Computed values

Calculations on monoclinic LaYRh<sub>2</sub> (space group Pm, monoclinic) with HSE06 yield a cell volume per atom of 22.2 Å³ per atom.
With r2SCAN, we obtain for Sn13C (space group I-4m2) a calculated density of 5.729 g/cm3, an average nearest-neighbour interatomic distance of 2.732 Å, a lattice constant a of 4.486 Å, a lattice parameter c of 44.80 Å and an average distance from the Sn site to its 4 nearest neighbors of 2.786 Å.
Calculations on tetragonal Cr<sub>2</sub>Mn<sub>3</sub>Al (space group P4/mmm, tetragonal) (at 10 GPa) with HSE06 yield a frequency of the lowest Γ-point optical mode (negative values denote imaginary frequencies) of 171.1 cm⁻¹.
With PBEsol, we obtain for trigonal In<sub>2</sub>GaSb<sub>2</sub>As (space group P3m1, trigonal) a heat of formation of -0.12 eV atom⁻¹.
With PET-OMat-S (machine-learned potential), we obtain for orthorhombic V<sub>2</sub>Nb<sub>2</sub>CN<sub>3</sub> (space group Pmm2, orthorhombic) a frequency of the lowest Γ-point optical mode (negative values denote imaginary frequencies) of 154.8 cm⁻¹.
With PBEsol, we obtain for monoclinic Cd<sub>2</sub>AgZn (space group Pm, monoclinic) (remark: without LO-TO splitting) a highest Γ-point phonon frequency of 178 cm⁻¹.
With HSE06+D3, we obtain for triclinic SeTe<sub>2</sub> (space group P1, triclinic) (+0.5% biaxial strain parallel to (001)) a longest Se–neighbour distance in the first coordination sphere of 2.593 Å and a perpendicular strain ε<sub>⊥</sub> along the (001) normal of 0.072 %.
Calculations on monoclinic Cd<sub>2</sub>HgZnSe<sub>4</sub> (space group Cm, monoclinic) (+0.8% biaxial strain parallel to (001)) with HSE06 yield a longest Hg–neighbour distance in the first coordination sphere of 2.677 Å and a perpendicular strain ε<sub>⊥</sub> along the (001) normal of -0.922 %.
Calculations on HfMoO6W (space group P312) with HISS yield a cell volume per atom of 11.3 Å³ per atom.
Calculations on CdI2-type HfS<sub>2</sub> (+0.75% biaxial strain parallel to (0001)) with r²SCAN+rVV10 yield a cell volume per atom of 22.5 Å³ per atom.
With HSE06, we obtain for tetragonal ZrTiCo<sub>2</sub>Cu<sub>2</sub>In<sub>2</sub> (space group P-4m2, tetragonal) (+0.8% biaxial strain parallel to (110)) a calculated band gap E<sub>g</sub> of 0.00 eV.
Calculations on rhombohedral CsNa<sub>2</sub>BiBr<sub>6</sub> (space group R3, rhombohedral) with PBEsol yield a frequency of the lowest Γ-point optical mode (negative values denote imaginary frequencies) of 29.60 cm⁻¹, a mean high-frequency relative permittivity of 3.485, a long-wavelength index of refraction (isotropic average) of 1.867 and an optical birefringence (extraordinary minus ordinary) of -0.012.
Calculations on tetragonal CsKTe (space group P4<sub>2</sub>/mmc, tetragonal) with SG4 yield a calculated minimum direct band gap of 1.994 eV.
Calculations on trigonal CsCdTlCl<sub>6</sub> (space group P312, trigonal) (+1.5% biaxial strain parallel to (0001)) with r2SCAN yield an ε<sub>s</sub> of 6.8.
Calculations on orthorhombic Co<sub>2</sub>RhNi<sub>3</sub>Mg<sub>6</sub> (space group Immm, orthorhombic) (+1% biaxial strain parallel to (001)) with r²SCAN+SOC yield a cell volume per atom of 13.9 Å³ per atom.
Calculations on BeHgZn2S4 (space group R3m) with PBEsol (remark: doubtful) yield an ε<sub>s</sub> of 11.4.